Computed values

crystal & system & functional & mean bond length of B (inside a domain) [Å] & mean bond length of B (at the wall) [Å] & mean bond length of B (at the moving wall's transition state) [Å] \\
\hline
180° ferroelectric domain wall lying in the (10-10) plane of wurtzite BN & IDB* boundary on {10-10}, +4% equibiaxial strain ⊥ c & r2SCAN+rVV10 & 1.603 & 1.597 & 1.587 \\